First-principles data

With SOGGA, we obtain for VIrCoSn (F-43m) a mean atomic volume of 14.3 Å³ per atom. With HSE12s, we obtain for ScRh₂Ga₄ (R3̄m, #166) a mean atomic volume of 15.8 Å³ per atom. With r2SCAN, we obtain for WZnAl2 (I-4m2) a mean atomic volume of 14.5 Å³ per atom. Calculations on RaN₂ (C2/c, #15) (-0.75% isotropic strain within the (010) plane) with r2SCAN yield a mean atomic volume of 20.0 Å³ per atom. Calculations on MgZn₆Te₇ (R3m, #160) with r2SCAN yield a mean atomic volume of 29.3 Å³ per atom. With PET-OMAD-S (machine-learned potential), we obtain for B₃AlSb₄ (Amm2, #38) a mean atomic volume of 20.5 Å³ per atom. With GFN1-xTB (tight binding), we obtain for spinel ZnTi₂O₄ (-2% isotropic strain within the (111) plane) a mean atomic volume of 9.8 Å³ per atom. Calculations on CrPt₂Zn (P4/mmm, #123) with PBEsol yield a mean atomic volume of 13.8 Å³ per atom.